Simulation summary

| Crystal | System | Theory | Remark | Result |
|---|---|---|---|---|
| Ge(111) surface covered with adsorbed hydrogen | neutral Ga atom on Ge's site, in-plane supercell area 1.25 nm² | rev-vdW-DF2//r²SCAN+rVV10 | r2SCAN+rVV10 missed its lab check | segregation energy from the eighth atomic layer to the top atomic layer (negative if favourable) 0.19 eV; segregation energy from the eighth atomic layer to the second atomic layer (negative if favourable) 0.09 eV; segregation energy from the eighth atomic layer to the third atomic layer (negative if favourable) 0.03 eV; segregation energy from the eighth atomic layer to the fourth atomic layer (negative if favourable) 0.02 eV; segregation energy from the eighth atomic layer to the top atomic layer, with that site's H gone to the gas as ½ H2 (negative if favourable) 0.36 eV |
| Si(111) surface covered with adsorbed hydrogen | neutral Ge atom on Si's site, in-plane supercell area 1.15 nm² | rev-vdW-DF2//r²SCAN+rVV10 | r2SCAN+rVV10 missed its lab check | segregation energy from the eighth atomic layer to the top atomic layer (negative if favourable) 0.11 eV; segregation energy from the eighth atomic layer to the second atomic layer (negative if favourable) 0.00 eV; segregation energy from the eighth atomic layer to the third atomic layer (negative if favourable) 0.00 eV; segregation energy from the eighth atomic layer to the fourth atomic layer (negative if favourable) 0.00 eV |
| clean GaAs(001)-c(4×4)α | neutral Sb atom on As's site, 1.28 nm² cell | rev-vdW-DF2//r²SCAN+rVV10 | r2SCAN+rVV10 missed its lab check | segregation energy from the eighth atomic layer to the top atomic layer (negative if favourable) -0.67 eV; segregation energy from the eighth atomic layer to the second atomic layer (a fourfold site) (negative if favourable) -0.13 eV; segregation energy from the eighth atomic layer to the second atomic layer (a fourfold site next to two anions) (negative if favourable) -0.39 eV; segregation energy from the eighth atomic layer to the second atomic layer (a threefold site) (negative if favourable) -0.35 eV; segregation energy from the eighth atomic layer to the second atomic layer (a threefold site next to one anion) (negative if favourable) -0.47 eV; segregation energy from the eighth atomic layer to the fourth atomic layer (negative if favourable) -0.10 eV |